Calculated properties

PBEsol on r2SCAN geometries gives vacancy-mediated Bi diffusion in hexagonal HfB2 [P6/mmm, No. 191] (on the Hf sublattice, in a pair with one Hf vacancy) (remark: not checked against measurements; may not be converged with the cell's size) a vacancy–solute binding energy, positive for attraction of 0.48 eV.

PBEsol on r2SCAN geometries predicts that vacancy-mediated Ir diffusion in cubic TiN [Fm-3m, No. 225] (on the Ti sublattice, in a pair with one Ti vacancy) (remark: not checked against measurements) has a vacancy–solute binding energy, positive for attraction of 0.41 eV.

r²SCAN predicts that vacancy-mediated Mg diffusion in orthorhombic TiSi [Pnma, No. 62] (on the Si site, paired with a V_Si, axes b < c < a) (remark: not checked against measurements) has a vacancy–solute binding energy, positive for attraction of 0.05 eV.

r²SCAN predicts that vacancy-mediated Os diffusion in tetragonal Nb4N3 [I4/mmm, No. 139] (on the Nb sublattice, in a pair with one Nb vacancy) (remark: not checked against measurements) has a vacancy–solute binding energy, positive for attraction of 0.24 eV.

r²SCAN predicts that vacancy-mediated Y diffusion in hexagonal Ti5Si3 [P6_3/mcm, No. 193] (on the Ti sublattice, in a pair with one Ti vacancy) (remark: not checked against measurements) has a vacancy–solute binding energy, positive for attraction of 0.06 eV.

optB86b-vdW on r2SCAN geometries predicts that vacancy-mediated Hf diffusion in cubic ZrN [Fm-3m, No. 225] (on the Zr sublattice, in a pair with one Zr vacancy) (remark: not checked against measurements) has a vacancy–solute binding energy, positive for attraction of 0.05 eV.

RPBE on r2SCAN geometries predicts that vacancy-mediated La diffusion in cubic HfN [Fm-3m, No. 225] (on the Hf sublattice, in a pair with one Hf vacancy) (remark: not checked against measurements) has a vacancy–solute binding energy, positive for attraction of 0.03 eV.

optB86b-vdW on r2SCAN geometries gives vacancy-mediated Cd diffusion in tetragonal MoSi2 [I4/mmm, No. 139] (on the Si sublattice, in a pair with one Si vacancy) (remark: not checked against measurements; may not be converged with the cell's size) a vacancy–solute binding energy, positive for attraction of -0.06 eV.

optB86b-vdW on r2SCAN geometries predicts that vacancy-mediated vanadium diffusion in tetragonal Ru2Al3 [I4/mmm, No. 139] (on the Al sublattice, in a pair with one Al vacancy) (remark: not checked against measurements) has a vacancy–solute binding energy, positive for attraction of 0.24 eV.

r²SCAN gives vacancy-mediated La diffusion in hexagonal TaN [P-62m, No. 189] (on the Ta sublattice, in a pair with one Ta vacancy) (remark: not checked against measurements; may not be converged with the cell's size; a structure wasn't relaxed in its final electronic state) a vacancy–solute binding energy, positive for attraction of 0.56 eV.

r²SCAN gives vacancy-mediated Au diffusion in hexagonal Ti2AlN [P6_3/mmc, No. 194] (on the Al sublattice, in a pair with one Al vacancy) (remark: not checked against measurements) a vacancy–solute binding energy, positive for attraction of 0.11 eV.

PBEsol on r2SCAN geometries gives vacancy-mediated Au diffusion in hexagonal VN [P-6m2, No. 187] (substituting for V, as a complex with a vacant V site) (remark: not checked against measurements; a structure wasn't relaxed in its final electronic state) a vacancy–solute binding energy, positive for attraction of 0.80 eV.